First-principles data

strontium zinc mercury oxide (Sr₂ZnHgO₄) [P2/m] was studied in r2SCAN, where its excess enthalpy over a mechanical mixture of R-3m SrZnO₂ and R-3m SrHgO₂ equals 9.280 meV/atom.